Calculated properties

Crystal, Space group, Case, Method, Remark, Total spin magnetic moment of the cell [Bohr magnetons], max. atomic spin moment ms [Bohr magnetons]
In2GaAl3N6, P3m1, "Se substituting for N (site 6 of 6), 16.7% Se", PBE, doubtful, 0.120, 0.111
SnO2, -, "O-site P (P(O)) in a sheet, P doping level: 4.17%", PBEsol, -, 1, 0.296